According to r2SCAN meta-GGA, a (110)-oriented tetragonal YScInN3 surface (I4mm, no. 107) (9.4 Å slab) has an E_vac − E_VBM of 3.78 eV.
According to HSE06@PBE, a (010)-oriented monoclinic ordered InP0.75As0.25 surface (Cm, no. 8) (8.4 Å slab) has an E_vac − E_VBM of 5.67 eV.
According to revPBE+D3(BJ), a (10-10)-oriented wurtzite gallium nitride surface (P6_3mc, no. 186) (5.6 Å slab) has an E_vac − E_VBM of 5.58 eV. As measured, GaN (P63mc) has an ionisation energy of 7.5 eV (p-type; sum of electron affinity and band gap).
At the vdW-DF level, a 2D sheet of monoclinic antimony tribromide (C2/m, no. 12) (1-layer) shows an E_vac − E_VBM of 7.14 eV.
According to HSE06+D3(BJ)-ATM, a (11-20)-oriented rhombohedral IGZO surface (R3m, no. 160) (6.7 Å slab) has an E_vac − E_VBM of 7.32 eV.
According to r2SCAN+D3(BJ), a 2D sheet of 1T-SnSSe (1-layer) (remark: doubtful) has an E_vac − E_VBM of 6.65 eV.
At the HSE06@PBE level, a (11-20)-oriented trigonal CaCd2As2 surface (P-3m1, no. 164) (8.9 Å slab) shows an E_vac − E_VBM of 4.56 eV.
At the DFT-LDA level, a (100)-oriented orthorhombic ordered Ge0.5Si0.5O2 surface (Pmn2_1, no. 31) (8.4 Å slab) shows an E_vac − E_VBM of 7.16 eV.
According to PBEsol+D3(BJ)+SOC, a 2D sheet of rhombohedral BiSbSeTe2 (R3m, no. 160) (1-layer) has an E_vac − E_VBM of 5.07 eV.
According to HSE06@PBE, a (11-20) film of Cd2PCl (about 9 Å thick (on the ordered crystal's own axes), with As for the outermost P) has an E_vac − E_VBM of 5.64 eV.
According to GGA-PBE, a (11-20)-oriented CuPt-ordered InP0.5As0.5 surface (R3m, no. 160) (4.2 Å slab) has an E_vac − E_VBM of 5.31 eV.
At the GGA-PBEsol level, a sheet of SnGeSe4 shows an E_vac − E_VBM of 5.74 eV.
At the PBE+D3(BJ) level, a 2D sheet of monoclinic Ga3Se2S (Cm, no. 8) (1-layer) (remark: doubtful) shows an E_vac − E_VBM of 6.07 eV.
At the GGA-PBE level, a (001)-oriented orthorhombic CdSbS2Cl surface (Pnma, no. 62) (12.8 Å slab) shows an E_vac − E_VBM of 5.45 eV.
At the GGA-PBE level, a (0001)-oriented corundum-type indium oxide surface (9.8 Å slab) shows an E_vac − E_VBM of 6.38 eV. In experiments on In2O3 (Ia-3), the ionisation energy is 8.15 eV.
At the HSE06@PBE level, the (11-20) surface of CdZn2Se3 (P3m1) (4.0 Å film) shows an E_vac − E_VBM of 6.36 eV.
At the r2SCAN+D3(BJ) level, a 2D sheet of trigonal HfPt3Se4Te4 (P3m1, no. 156) (2-layer stack) (remark: doubtful) shows an E_vac − E_VBM of 5.65 eV.
According to HSE06@PBE, a (001)-oriented alpha-cristobalite silica surface (P4_12_12, no. 92) (8.8 Å slab) has an E_vac − E_VBM of 9.55 eV. In the lab, SiO2 (amorphous) shows an ionisation energy of 9.4 eV.
At the HSE06@PBE level, a (001)-oriented rock-salt strontium oxide surface (Fm-3m, no. 225) (13.0 Å slab) shows an E_vac − E_VBM of 4.85 eV.
At the DFT-LDA level, the (001) surface of CdCl2 (Pnnm) (3.9 Å film) shows an E_vac − E_VBM of 8.04 eV.
At the PW91 level, a (11-20)-oriented rhombohedral PbSnSTe surface (R3m, no. 160) (6.5 Å slab) shows an E_vac − E_VBM of 4.39 eV.
At the HSE06@PBE level, a (10-10)-oriented trigonal GaAl5N6 surface (P31m, no. 157) (9.4 Å slab) shows an E_vac − E_VBM of 6.77 eV.
At the HSE06@PBE level, a 2D sheet of Y3BiO4Cl4 (remark: doubtful) shows an E_vac − E_VBM of 7.14 eV.
According to GGA-PBEsol, a (100)-oriented tetragonal magnesium niobate surface (P-42_1m, no. 113) (4.8 Å slab) has an E_vac − E_VBM of 8.03 eV.